formula & space group & case & functional & remark & result \\
\hline
orthorhombic SnGe4Si & Imm2, no. 44 & +1% biaxial strain in the (001) plane & DFT-PBEsol & - & a 4.129 Å; unit-cell parameter b 4.145 Å; c lattice constant 17.19 Å; density 4.937 g/cm3; mean NN distance 2.491 Å; min. Si–1NN distance 2.455 Å \\
trigonal MnSiSb2 & P3m1, no. 156 & +3% biaxial strain in the (0001) plane & DFT-r2SCAN & - & DOS within ~0.2 eV of E_F 0.355 states/eV per atom; average Fermi velocity 5.380 10⁵ m/s; spin polarization near the Fermi level -23.25 %; maximum atom-resolved spin moment 3.915 μ_B \\
ReWMo2S8 & P-6m2 & - & GFN1-xTB (tight binding) & doubtful: it relaxed to a cell whose proportions differ from the given one's by over 8% & theoretical VBM–CBM gap 0.00 eV \\
NbMoCSi & R3m & - & PET-MAD-S 1.6 (machine-learned potential) & - & isotropic shear modulus μ (Hill approximation) 85.61 GPa; E_VRH 227.4 GPa; elastic tensor component C11 301.7 GPa; elastic tensor component C12 144.2 GPa; elastic tensor component C13 189.2 GPa; elastic tensor component C33 357.2 GPa \\